Simulation summary

Crystal & Space group & Case & Method & Result \\
\hline
KLaSiSe4 & P21 & - & DD-r2SCANH & computed widest gap near the Fermi level 3.789 eV; computed gap between filled and empty levels 3.789 eV \\
rutile-type ruthenium(IV) oxide & - & H on the O site, 1 in 16 & r²SCAN & lattice constant a 4.476 Å; lattice constant c 3.086 Å; mean distance from the doped site to its 3 nearest neighbours 1.919 Å; change in volume per atom -0.832 % \\
niobium gallium fluoride (NbGaF6) & Fm-3m & - & PBEsol & elastic constant C44 0.90 GPa; Poisson's ratio (Hill average) 0.403 \\
Fe-Ni-Pt compound Fe6NiPt & P4/mmm & - & r²SCAN & density of states within about 0.4 eV of the Fermi level 0.691 states/eV per atom; spin polarisation near the Fermi level -62.99 %; largest spin moment on one atom 3.032 μB \\